{"compound": "Pt(111) with one Pt atom 2.3 Å below the surface replaced by Ti", "method": "r2SCAN+rVV10 on rescaled rev-vdW-DF2 geometries", "remark": "the same calculation in rev-vdW-DF2 missed its lab check on pure metals", "substitutional energy of Ti at the Pt site (μ_Ti and μ_Pt from the pure solids) [eV]": -4.54, "segregation energy E_seg with respect to the same type of site at a depth of 4.6 Å (negative if this site is favoured) [eV]": -0.24}
{"compound": "gas-phase dissociation AlH2(vinyl) → AlH(vinyl) + H", "method": "B2GP-PLYP-D3(BJ)//ωB97X-D3(BJ)", "remark": "not checked against measurements", "BDE(0 K) [eV]": 3.55}
{"compound": "SiO2 on Si0.75Ge0.25(001) strained to Si", "system": "Si atom (bonded to 3 O at 1.62 to 1.65 Å and 1 Si at 2.62 Å; 1.4 Å from the defect's centre; 3.3 Å into the amorphous SiO2 from the interface) at an O vacancy (charge 0; 3.0 Å into the amorphous SiO2 from the interface) in a stack", "method": "PBEsol ΔSCF on HSE06 geometries", "remark": "atoms' shifts narrowly missed their lab check; one small model of the interface; the alloy is an ordered stand-in; a final state kept from drawing electrons into an empty level; the frozen core made Si's shifts 12% too large in test molecules", "Si 2p core-level shift relative to the same atom in the defect-free structure [eV]": -0.59, "initial-state Si 2p binding energy shift relative to the same atom in the defect-free structure [eV]": 0.00, "screening part of the defect-induced Si 2p core-level shift (same atom, with vs. without the defect) [eV]": -0.59}
{"compound": "pristine α-Al2O3(0001)", "system": "surface Al atom (bonded to 3 O, and to Cl of the adsorbate; 0.3 Å above the adsorbate-free surface's top heavy atom) beside intact adsorbed SiHCl3, surface coverage 0.73 nm⁻²", "method": "r2SCAN+rVV10", "remark": "at best metastable, as a reacted form is lower; a bond of the surface opens", "shortest Al–O bond length [Å]": 1.72, "d_max(Al–O) [Å]": 1.73, "distance from surface Al to the bonded Cl atom of the adsorbate [Å]": 2.24}
{"compound": "a-In2O3", "system": "In atom (with a share of the trapped electrons; neighbours O at 2.07, 2.13, 2.14 and 2.40 Å; nearest metal In at 2.85 Å; 2.9 Å from the defect) at interstitial H (charge -1; as a hydroxyl; nearest metals In at 2.7 Å, In at 2.8 Å, In at 2.9 Å, In at 3.0 Å and In at 3.1 Å)", "method": "r2SCAN meta-GGA", "remark": "not checked against measurements; a learned potential made the glass; it may ionize in a larger cell; metals trap two of the electrons, and in HSE06 such forms are almost never as stable as charge +1; without the cell's charged background, about 0.2 eV higher per unit of positive charge; with the core hole its sign may differ", "In 1s binding energy shift in the initial-state approximation, relative to the In mean in the pristine film [eV]": 0.32, "In 1s binding energy shift without final-state effects, relative to the same atom in the absence of the defect [eV]": 0.20}
{"compound": "H2O + GeH(OH)(SiH3)2 → GeH(OH)2(SiH3) + SiH4 (in water)", "system": "undissociated species, c = 1 mol/L, pure H2O as implicit solvent only", "method": "LC-ωPBE-D3(BJ)/SMD//B3LYP-D4", "remark": "checked against only a few measurements", "Gibbs free energy of reaction at 25 °C [kJ/mol]": -24.0}
{"compound": "perovskite BaZrO3", "system": "(110) film at -2% biaxial strain, space group Imma", "method": "DFT (PBEsol)", "remark": "not checked against measurements", "strain-induced energy change ΔE from the zero-stress state [meV per formula unit]": 50.2, "avg. in-plane stress (tensile +, compressive −) [GPa]": -5.9}
{"compound": "an O vacancy near the interface of SiO2 on the polar faces of GaN", "system": "1.4 Å into the amorphous SiO2 from interface 2, the N face, (000-1), of GaN against SiO2, at a site bonded to 2 Si", "method": "TASK", "remark": "one site in one model; includes a wider rearrangement of the stack; not converged with the cell's size; the same calculation in HSE06 missed its lab check", "+2/0 CTL relative to the GaN VBM [eV]": 2.19}